compound  symmetry  case  method  result
tetragonal V5RhZn2  P-4m2  -  PBEsol  D(E) averaged from about 0.2 eV below to about 0.2 eV above EF 1.251 states/eV per atom
Co2AuSn  P4/mmm  +1% biaxial strain in the (100) plane  LDA  D(E) averaged from about 0.2 eV below to about 0.2 eV above EF 0.927 states/eV per atom; ⟨vF⟩ 1.884 10⁵ m/s; spin polarization P close to the Fermi level -60.05 %; highest spin moment of any atom 0.599 μ_B; ΔE vs. the undeformed cell 2.545 meV/atom; average of the two in-plane principal stresses (tension taken as positive) 3.001 GPa